Compound; Space group; Method; Result
Au5Ga4; I4/m; DFT-r2SCAN; g(EF) 0.32 per eV per atom
La2AlSn; Amm2; DFT-r2SCAN; "number of electrons in occupied 5s states per Sn atom 1.3; DOS-weighted average of E − EF over occupied Sn 5s states -7.39 eV; number of electrons in occupied 5p states per Sn atom 2.9; DOS-weighted average of E − EF over occupied Sn 5p states -2.03 eV"